Computed values

TiV2Fe3 in P4/mmm, tetragonal was studied in DFT (r2SCAN), where its elastic stiffness C11 equals 235 GPa, its elastic stiffness C12 equals 55.8 GPa, its elastic stiffness C13 equals 58.7 GPa, its elastic stiffness C33 equals 228 GPa, its elastic stiffness C44 equals 86.5 GPa and its elastic stiffness C66 equals 84.6 GPa.

Within r2SCAN+rVV10, Ag2HgGeTeS3 in Cm, monoclinic is found to have an elastic stiffness C11 of 87.3 GPa, an elastic stiffness C12 of 27.8 GPa, an elastic stiffness C13 of 45.4 GPa, an elastic stiffness C22 of 69.5 GPa, an elastic stiffness C23 of 39.0 GPa and an elastic stiffness C33 of 61.6 GPa.

C10H10BrClN2OS in P-1 was studied in r2SCAN+rVV10, where its electron effective mass for density of states calculations equals 2.5 m₀, its effective density of states at the conduction band edge at room temperature equals 9.6e+19 cm⁻³, its splitting between the lowest and second-lowest conduction bands equals 0.00 eV, its hole effective mass mp* equals 6.9 m₀, its DOS effective mass m*_DOS (holes) equals 4.6 m₀ and its hole effective density of states (Nv) at room temperature equals 2.5e+20 cm⁻³.

Within DFT (r2SCAN), K3SnF9 in C2/c, monoclinic is found to have a formation energy relative to the convex hull of 0.0 meV atom⁻¹, a cohesion energy of 3.61 eV/atom, a theoretical density of 3.13 g/cm^3 and a heat of formation with spin-orbit effects included of -2.557 eV/atom.

Na3BP2 in P2_1/c, monoclinic was studied in DFT (r2SCAN), where its formation energy relative to the convex hull equals 6 meV atom⁻¹, its cohesion energy equals 3.17 eV/atom and its theoretical density equals 1.72 g/cm^3. In the lab, Na3BP2 (P21/c) shows a density of 1.696 g/cm³ (monoclinic, single crystal, X-ray density).

Within DFT (r2SCAN), RaMg2(AsO4)2 in R-3, rhombohedral is found to have an electron effective mass of 0.43 m₀.

Ca3ScNi8 in R3m, rhombohedral was studied in DFT (r2SCAN), where its saturation magnetic polarisation Js equals 0.087 T and its spin polarization at the Fermi level equals -29 %.

CsRb3Tl2F6 in C2/m, monoclinic was studied in DFT (r2SCAN), where its calculated minimum direct band gap equals 4.59 eV and its calculated band-gap energy (incl. SOC) equals 4.28 eV.